Hf2TaNi(1 1 0) (space group P4/mmm), 8.8 Å film by HSE06 => E_vac − E_F 4.30 eV
Ni5InTe (space group P4/mmm) by PBEsol+DMFT => maximum long-time d-shell magnetic moment in the paramagnetic phase 0.087 Bohr magnetons, instantaneous d-shell moment (maximum over sites) 0.996 Bohr magnetons
ScAgSe2 (space group R3m) by r²SCAN => unit-cell parameter a 3.925 Å, unit cell dimension c 21.40 Å
HfTaNbC3 (space group P4mm), neutral vacancy on the C sublattice (V_C) (next to 4 Nb and 2 Ta), 48-atom cell by r²SCAN => density of states within about 0.4 eV of the Fermi energy 0.278 states/eV per atom
VCr(0 1 0) (space group Cmmm), 6.2 Å film by LDA (VWN) => calculated energy band gap 0.00 eV
Lu4S5O3 (space group Cm) by MACE-MPA-0+D3(BJ) (machine-learned potential) => formation energy -2.31 eV per atom
Be13AsTe12 (space group P1), close pair by GFN1-xTB (tight binding) (remark: doubtful: it relaxed to a cell whose proportions differ from the given one's by over 8%) => defect–defect interaction energy (negative if attractive) -0.101 eV
Ba2SrReO6 (space group I4/m) by r²SCAN => density of states within about 0.4 eV of the Fermi energy 0.333 states/eV per atom, spin polarization ratio near the Fermi energy 85.56 %, largest local spin magnetic moment μ_spin 0.542 Bohr magnetons
ZrCoNiZn (space group F-43m) by HSE06 => calculated energy band gap 0.00 eV
Ba2Pd6CuP (space group R-3m), Ag substituting for Cu, 1 in 4 by r2SCAN+D3(BJ) => substitutional energy 0.68 eV
K2MgZrSe3S (space group Pm) by SCAN (remark: doubtful: it includes the strain energy of another functional's geometry) => formation energy referenced to the P2/m phases of K2MgZrS4 and K2MgZrSe4 1.648 meV atom⁻¹
YRhPO(1 0 0) (space group P4/nmm), 11.7 Å film by r²SCAN => density of states within about 0.2 eV of the Fermi energy 0.213 states/eV per atom
LaPdAg2In4(10-10) (space group R-3m), 4.0 Å film by r2SCAN+SOC => density of states within about 0.2 eV of the Fermi energy 0.789 states/eV per atom
ilmenite-type ZnSiO3 by HSE06 => calculated largest gap near E_F 5.933 eV, calculated energy of the lowest unoccupied state relative to the highest occupied state 5.933 eV
RuIn2 (space group P4/mmm), neutral Ru on the In site (Ru_In), 24-atom cell, In-rich by MS-PBEl (remark: doubtful: it includes the strain energy of another functional's geometry) => energy of formation 2.39 eV
B20 RuGe (space group P213), Se replacing Ru (Se_Ru), 1 in 16 by r2SCAN+D3(BJ) => substitutional energy 3.13 eV